| formula | case | functional | remark | ionization energy (IE) from the bulk VBM to the mean vacuum level of the two faces [eV] |
|---|---|---|---|---|
| Pca2_1 HfO2 (010) slab in vacuum (6 cation layers) | polarization along c, H2O adsorbed on both sides, 2 per side per 26 Å² surface cell | r2SCAN+rVV10 | the same calculation in HSE06 missed its lab check; sensitive to the arrangement of H; the k-mesh can miss a band edge | 7.26 |
| a free-standing (100) film of 6 cation layers cut from antipolar orthorhombic (Pbca) Hf0.5Zr0.5O2 | indexed on a 10.0 × 5.2 × 5.1 Å cell, Hf and Zr in alternate planes, bare | r2SCAN+rVV10 | the same calculation in HSE06 missed its lab check; the k-mesh can miss a band edge | 7.84 |
| slab model of the tetragonal ZrO2 (101) surface (P42/nmc, free-standing, 5 cation layers) | indexed with a = 3.6 Å, b = 3.6 Å, c = 5.2 Å, coverage of 3 HCl per 45 Å² on each surface | one-shot HSE06 on r2SCAN+rVV10 orbitals and geometries | this method missed its lab check; sensitive to the arrangement of H; the k-mesh can miss a band edge | 9.18 |